Simulation summary

Within PBEsol, B solute at the fcc Ir Σ3 (111)[11̄0] STGB (coherent twin) (solute concentration per unit boundary area: 1.3 nm⁻²) (remark: the same calculation in r2SCAN missed its lab check; the solute's site lies off the boundary plane) is found to have a segregation energy at the most stable site, relative to the most stable site in bulk Ir (negative = bound) of 0.01 eV.